Calculated properties

Crystal; Space group; Theory; Result
Mg3NbRh4; Pmmm; r2SCAN meta-GGA; "volumetric mass density 7.92 g/cc; energy above the convex hull of competing phases 34 meV/atom; cohesive energy (E_coh) 4.74 eV per atom; D(E_F) 0.38 per eV per atom"
Sr₂CaUO₆; P2₁/c; r²SCAN+rVV10; bulk modulus 113 GPa